Crystal & Symmetry & Theory & Formation energy from the elements [eV per atom] & observed \\
\hline
olivine lithium nickel phosphate & - & vdW-DF3-opt2 & -1.99 & - \\
indium fluoride & R-3c & rVV10 & -2.59 & formation enthalpy -1189 kJ/mol \\
brownmillerite-type Sr2Co2O5 & Ima2 & DFT (LDA) & -2.11 & - \\
thallium bismuth telluride & R-3m & DFT-HSE06 & -0.34 & - \\